DFT results

We ran DD-RSH-CAM on Cr at the Al position in cubic GaAl<sub>3</sub>P<sub>4</sub> (P-43m, no. 215) (an ordered alloy) and found that its shortest Cr–P separation, defect charge +1 is 2.37 Å, its distance of the Cr atom from the lattice site, charge +1 is 0.02 Å, its shortest Cr–P separation, defect charge 0 is 2.40 Å, its distance of the Cr atom from the lattice site, charge 0 is 0.11 Å, its shortest Cr–P separation, defect charge -1 is 2.45 Å and its distance of the Cr atom from the lattice site, charge -1 is 0.01 Å.
We ran HSE06 on an interstitial Cr atom in cubic InAl<sub>3</sub>P<sub>4</sub> (P-43m, no. 215) (an ordered alloy) and found that its shortest Cr–P separation, defect charge +2 is 2.37 Å, its shortest Cr–P separation, defect charge +1 is 2.49 Å and its shortest Cr–P separation, defect charge 0 is 2.47 Å.